Simulation summary

Crystal	Symmetry	System	Functional	Remark	Result
Y2CoPt3Si4	P-4m2	-	DFT (PBEsol)	-	second-order elastic constant C13 147.1 GPa; second-order elastic constant C33 242.7 GPa; second-order elastic constant C44 76.04 GPa; largest on-site spin moment 0.630 Bohr magnetons; Poisson's ratio νH in the Hill approximation 0.339; longitudinal sound velocity vl (polycrystalline) 5.073 km s⁻¹
tetragonal Ti3Ru	P4/mmm	-	HSE06 hybrid DFT	-	D(E) averaged from about 0.2 eV below to about 0.2 eV above EF 0.788 states/eV per atom; average vF 3.905 10⁵ m/s
rhombohedral NaScBi2O6	R3	-	SevenNet-0 (machine-learned potential)	without LO-TO splitting	highest phonon wavenumber at q = 0 (without LO–TO splitting) 497 1/cm
orthorhombic Gd7Cu8Ge10	Cmmm	-	PBE+U	-	ΔEf -0.60 eV/atom
wolframite-type GaTaO4	-	-	WC	doubtful: it includes the strain energy of another functional's geometry	ΔEf -2.48 eV/atom
tetragonal Ba2SeH2	I4/mmm	uniaxial strain ε = -0.8% along [100]	HSE06 hybrid DFT	-	computed smallest valence-to-conduction band gap at the same k-point 2.964 eV; total energy per atom referenced to zero strain 0.400 meV atom⁻¹; tension-positive uniaxial stress -0.589 GPa
karelianite (V2O3)	-	+1% biaxial strain in (11-20), no Poisson relaxation	DFT-LDA	-	total magnetic moment per atom 0.45 Bohr magnetons per atom
rhombohedral SnSTe	R-3m	-	LAK	doubtful: it includes the strain energy of another functional's geometry	energy relative to the P2/m phase 68.30 meV atom⁻¹
orthorhombic Rb4ZrTiP4	I222	-	r²SCAN+SOC	-	ΔEf -0.84 eV/atom
K2MgCoH6	P-3m1	-	r2SCAN meta-GGA	-	V/N 13.9 Å³ per atom
Ca4Bi2O	I4/mmm	+4.5% biaxial strain in the (100) plane	DFT (PBEsol)	-	hole eff. mass (directional harmonic avg.) 0.157 m_0; total energy per atom referenced to zero strain 29.75 meV atom⁻¹; average in-plane normal stress (+ tensile, − compressive) 3.886 GPa
Sn2H2Cl4	P21/c	at 1 GPa	DFT-LDA	-	hole eff. mass (directional harmonic avg.) 1.305 m_0
orthorhombic Ni3AgCuGa3	Pmm2	under 12 GPa	HSE06 hybrid DFT	-	D(E) averaged from about 0.2 eV below to about 0.2 eV above EF 0.250 states/eV per atom
Hf2CS MAX phase	-	-	r2SCAN meta-GGA	-	second-order elastic constant C33 356.7 GPa; second-order elastic constant C44 153.0 GPa; Poisson's ratio νH in the Hill approximation 0.211; longitudinal sound velocity vl (polycrystalline) 5.699 km s⁻¹; aggregate shear-wave velocity VS 3.449 km s⁻¹; θD^el 462.5 K
tetragonal CaAl2Te4	P-42m	-	DFT-LDA	-	lowest optical phonon frequency at Γ (imaginary shown as negative) 45.28 1/cm; mean high-frequency relative permittivity 6.402; static refractive index n(0) averaged over directions 2.530
trigonal TaWMo2C4	P3m1	-	DFT (PBEsol)	-	V/N 10.5 Å³ per atom